Calculated properties

1. LiBe4P3 (lithium beryllium phosphide) [#166]: Boltzmann equation in r²SCAN mean relative phonon linewidth at 300 K (r2SCAN) 12.7 %
2. YIr2O6 [P-31m]: Boltzmann equation in r²SCAN mean relative phonon linewidth at 300 K (r2SCAN) 1.0 %